Calculated properties

gaseous CdBr2, name: cadmium dibromide by G0W0@ωB97X-D3(BJ)//ωB97X-D3(BJ) => ionisation energy of occupied level 1, counted from the highest, degenerate levels grouped 10.7 eV
gaseous SiMe2(NH2)2, name: diaminodimethylsilane by G0W0@ωB97X-D3(BJ)//ωB97X-D3(BJ) => ionisation energy of occupied level 1, counted from the highest, degenerate levels grouped 9.5 eV, ionisation energy of occupied level 2, counted from the highest, degenerate levels grouped 9.8 eV, ionisation energy of occupied level 3, counted from the highest, degenerate levels grouped 11.3 eV, ionisation energy of occupied level 4, counted from the highest, degenerate levels grouped 12.3 eV, ionisation energy of occupied level 5, counted from the highest, degenerate levels grouped 13.4 eV, ionisation energy of occupied level 6, counted from the highest, degenerate levels grouped 13.7 eV
gaseous SiPh(OMe), name: methoxo(phenyl)silicon by G0W0@ωB97X-D3(BJ)//ωB97X-D3(BJ) => ionisation energy of occupied level 1, counted from the highest, degenerate levels grouped 8.4 eV, ionisation energy of occupied level 2, counted from the highest, degenerate levels grouped 9.3 eV, ionisation energy of occupied level 3, counted from the highest, degenerate levels grouped 11.5 eV, ionisation energy of occupied level 4, counted from the highest, degenerate levels grouped 11.5 eV, ionisation energy of occupied level 5, counted from the highest, degenerate levels grouped 12.2 eV, ionisation energy of occupied level 6, counted from the highest, degenerate levels grouped 12.6 eV
gaseous SiHF, name: fluorosilylene by G0W0@ωB97X-D3(BJ)//ωB97X-D3(BJ) => ionisation energy of occupied level 1, counted from the highest, degenerate levels grouped 9.8 eV, ionisation energy of occupied level 2, counted from the highest, degenerate levels grouped 14.7 eV, ionisation energy of occupied level 3, counted from the highest, degenerate levels grouped 16.0 eV, ionisation energy of occupied level 4, counted from the highest, degenerate levels grouped 16.3 eV, ionisation energy of occupied level 5, counted from the highest, degenerate levels grouped 18.8 eV
gaseous SiMe3(acac), name: (acetylacetonato)trimethylsilane by G0W0@ωB97X-D3(BJ)//ωB97X-D3(BJ) => ionisation energy of occupied level 1, counted from the highest, degenerate levels grouped 9.0 eV, ionisation energy of occupied level 2, counted from the highest, degenerate levels grouped 9.3 eV, ionisation energy of occupied level 3, counted from the highest, degenerate levels grouped 11.1 eV, ionisation energy of occupied level 4, counted from the highest, degenerate levels grouped 11.2 eV, ionisation energy of occupied level 5, counted from the highest, degenerate levels grouped 12.0 eV, ionisation energy of occupied level 6, counted from the highest, degenerate levels grouped 12.6 eV
gaseous InCl2(OEt), name: dichloro(ethoxo)indium by G0W0@ωB97X-D3(BJ)//ωB97X-D3(BJ) => ionisation energy of occupied level 1, counted from the highest, degenerate levels grouped 10.6 eV
gaseous InH(NH3), name: amminehydridoindium by G0W0@ωB97X-D3(BJ)//ωB97X-D3(BJ) => ionisation energy of occupied level 1, counted from the highest, degenerate levels grouped 7.1 eV
gaseous SiCpMe2, name: (cyclopentadienyl)dimethylsilicon by G0W0@ωB97X-D3(BJ)//ωB97X-D3(BJ) (remark: not checked against measurements) => ionisation energy of occupied level 1, counted from the highest, degenerate levels grouped 7.4 eV, ionisation energy of occupied level 2, counted from the highest, degenerate levels grouped 8.4 eV, ionisation energy of occupied level 3, counted from the highest, degenerate levels grouped 9.7 eV, ionisation energy of occupied level 4, counted from the highest, degenerate levels grouped 9.9 eV, ionisation energy of occupied level 5, counted from the highest, degenerate levels grouped 11.1 eV, ionisation energy of occupied level 6, counted from the highest, degenerate levels grouped 12.0 eV
gaseous AlH2(NCO), name: dihydrido(isocyanato)aluminium by G0W0@ωB97X-D3(BJ)//ωB97X-D3(BJ) => ionisation energy of occupied level 1, counted from the highest, degenerate levels grouped 11.1 eV
gaseous AlMe2, name: dimethylaluminium by G0W0@ωB97X-D3(BJ)//ωB97X-D3(BJ) (remark: not checked against measurements) => ionisation energy of occupied level 1, counted from the highest, degenerate levels grouped 7.3 eV, ionisation energy of occupied level 2, counted from the highest, degenerate levels grouped 10.0 eV, ionisation energy of occupied level 3, counted from the highest, degenerate levels grouped 10.4 eV, ionisation energy of occupied level 4, counted from the highest, degenerate levels grouped 12.4 eV, ionisation energy of occupied level 5, counted from the highest, degenerate levels grouped 13.1 eV, ionisation energy of occupied level 6, counted from the highest, degenerate levels grouped 13.8 eV
gaseous Mo(allyl)2, name: bis(allyl)molybdenum by G0W0@ωB97X-D3(BJ)//ωB97X-D3(BJ) (remark: not checked against measurements; a ground state's spin is unsure) => ionisation energy of occupied level 1, counted from the highest, degenerate levels grouped 6.6 eV, ionisation energy of occupied level 2, counted from the highest, degenerate levels grouped 7.0 eV, ionisation energy of occupied level 3, counted from the highest, degenerate levels grouped 7.0 eV, ionisation energy of occupied level 4, counted from the highest, degenerate levels grouped 7.3 eV, ionisation energy of occupied level 5, counted from the highest, degenerate levels grouped 8.7 eV, ionisation energy of occupied level 6, counted from the highest, degenerate levels grouped 8.9 eV
gaseous SiH2(iBu), name: dihydrido(isobutyl)silicon by G0W0@ωB97X-D3(BJ)//ωB97X-D3(BJ) (remark: not checked against measurements) => ionisation energy of occupied level 1, counted from the highest, degenerate levels grouped 8.2 eV, ionisation energy of occupied level 2, counted from the highest, degenerate levels grouped 11.0 eV, ionisation energy of occupied level 3, counted from the highest, degenerate levels grouped 11.8 eV, ionisation energy of occupied level 4, counted from the highest, degenerate levels grouped 12.0 eV, ionisation energy of occupied level 5, counted from the highest, degenerate levels grouped 12.3 eV, ionisation energy of occupied level 6, counted from the highest, degenerate levels grouped 12.5 eV
gaseous CCl3Br, name: bromotrichloromethane by G0W0@ωB97X-D3(BJ)//ωB97X-D3(BJ) => ionisation energy of occupied level 1, counted from the highest, degenerate levels grouped 11.1 eV, ionisation energy of occupied level 2, counted from the highest, degenerate levels grouped 11.7 eV, ionisation energy of occupied level 3, counted from the highest, degenerate levels grouped 12.1 eV, ionisation energy of occupied level 4, counted from the highest, degenerate levels grouped 12.4 eV, ionisation energy of occupied level 5, counted from the highest, degenerate levels grouped 13.3 eV, ionisation energy of occupied level 6, counted from the highest, degenerate levels grouped 16.3 eV
gaseous Co(CF3)(CO)4, name: tetracarbonyl(trifluoromethyl)cobalt by G0W0@ωB97X-D3(BJ)//ωB97X-D3(BJ) (remark: not checked against measurements) => ionisation energy of occupied level 1, counted from the highest, degenerate levels grouped 9.0 eV, ionisation energy of occupied level 2, counted from the highest, degenerate levels grouped 10.4 eV, ionisation energy of occupied level 3, counted from the highest, degenerate levels grouped 11.2 eV, ionisation energy of occupied level 4, counted from the highest, degenerate levels grouped 14.5 eV, ionisation energy of occupied level 5, counted from the highest, degenerate levels grouped 14.9 eV, ionisation energy of occupied level 6, counted from the highest, degenerate levels grouped 15.6 eV
gaseous HfF4(NCMe), name: (acetonitrile)tetrafluorohafnium by G0W0@ωB97X-D3(BJ)//ωB97X-D3(BJ) (remark: not checked against measurements) => ionisation energy of occupied level 1, counted from the highest, degenerate levels grouped 13.8 eV, ionisation energy of occupied level 2, counted from the highest, degenerate levels grouped 14.1 eV, ionisation energy of occupied level 3, counted from the highest, degenerate levels grouped 14.2 eV, ionisation energy of occupied level 4, counted from the highest, degenerate levels grouped 14.3 eV, ionisation energy of occupied level 5, counted from the highest, degenerate levels grouped 14.7 eV, ionisation energy of occupied level 6, counted from the highest, degenerate levels grouped 15.1 eV